formula, space group, case, method, remark, intrinsic resistivity at 300 K [uOhm cm], lab value
orthorhombic NiGe, "Pnma, #62", -, PBEsol, -, 10.3, "NiGe (Pnma): resistivity 16 μΩ cm (film, germanide formed on Ge at 300-500 C)"
ordered Nb₀.₅Ta₁.₅Si, "Fmm2, #42", -, r2SCAN, -, 39.4, -
Mo3AsP2, P-6m2, -, PBEsol, -, 12.3, -
Ru₂CuAl, "P4/mmm, #123", -, PBEsol, -, 11.7, -
Ti₄C₃N, "Pm3̄m, #221", -, r2SCAN, -, 15.2, -
LaNi2B2, C2/c, -, r2SCAN, -, 56.3, -
Y₂SiSe, "I4₁/amd, #141", -, r2SCAN, doubtful, 37.1, -
TiRhCu₄, "F4̄3m, #216", -, PBEsol, -, 30.1, -
Ti₂Zn₃Ga, "Pmm2, #25", -, PBEsol, -, 61.8, -
TiZr₂Al, "I4/mmm, #139", in the unit cell of ScZr₂Al, r2SCAN, -, 53.0, -
Ni₃In₂Sn, "P6/mmm, #191", -, r2SCAN, -, 9.2, -
ScTiP, "P4/nmm, #129", -, PBEsol, -, 35.9, -
Sr4Ag2N, I4/mmm, -, PBEsol, -, 31.9, -
Nb4TaCN4, P-6m2, -, r2SCAN, -, 23.6, -
Ti2PtSi2, Immm, -, PBEsol, -, 30.4, -
ZnPt₂Si₂, "C2/m, #12", -, r2SCAN, -, 22.3, -
Ga₂NAs, "P3m1, #156", biaxially strained by +1% in the (0001) plane, r2SCAN, -, 51.7, -
HfZnGa2, P4/mmm, -, PBEsol, -, 8.4, -
Ru2Rh, I4/mmm, -, PBEsol, -, 7.8, -
MgTi₄InN₂, "P6̄m2, #187", -, r2SCAN, -, 68.9, -
Ca₂ZnAl₃, "R3̄m, #166", -, r2SCAN, -, 13.1, -
AgLaZnIn₂, "I4mm, #107", -, PBEsol, -, 22.9, -
VW, "Pm3̄m, #221", -, r2SCAN, -, 7.9, -
Ta₂Mo, "Fmmm, #69", -, r2SCAN, -, 10.1, -